Bi₃Ir₄SbSe₄ [R3] / HSEsol (remark: doubtful: it includes the strain energy of another functional's geometry) / energy of mixing from IrBiSe and IrSbSe in the P213 structure 4.363 meV/atom